| crystal | space group | functional | harmonic mean of the directional hole effective masses [m0] |
|---|---|---|---|
| Cd$_4$S$_2$SeTe | Amm2 | r2SCAN+SOC | 0.256 |